According to MACE-MPA-0 (machine-learned potential), ScCo2Al (Pm-3m) has a Hill shear modulus of 75.19 GPa, an aggregate Young's modulus Y (VRH) of 194.0 GPa, an elastic stiffness c11 of 242.0 GPa, an elastic stiffness c12 of 110.4 GPa, an elastic stiffness c44 of 82.19 GPa and an ω_max(Γ) of the simulation cell of 317.7 1/cm.